HfScCu (P4/mmm) | PET-OMat-S (machine-learned potential) | V/N: 19 Å^3/atom